Simulation summary

When rhombohedral RuCrSr2O6 in R-3, rhombohedral is calculated with HSE06, the largest atomic moment is 2.34 μB and the magnetisation is 0.00 T.